Calculated properties

trigonal Al₂Ga₄P₃As₃ [P3m1], on the lattice of In4Al2P3As3 by DFT (PBE) => bulk modulus 30 GPa
alpha-Ti [P6₃/mmc] by optB88-vdW => bulk modulus 116 GPa; vs experiment: bulk modulus 110 GPa (commercial purity)
tetragonal PbSi₂Ge₃ [I-4m2] by SevenNet-l3i5 (machine-learned potential) => bulk modulus 67 GPa
In4C3N [Pm-3m] by DFT (PBEsol) => bulk modulus 149 GPa
monoclinic PdCoGeSi [Pm] by PET-OMat-S (machine-learned potential) => bulk modulus 152 GPa
LiVSe2 [R-3m] by PET-OMat-S (machine-learned potential) => bulk modulus 49 GPa
trigonal CdCu₂GeO₄ [P-3m1] by MACE-MPA-0 (machine-learned potential) => bulk modulus 99 GPa
cubic Sn₃Sr [Pm-3m], on the lattice of SrPb3 by PBE+D3(BJ) => bulk modulus 27 GPa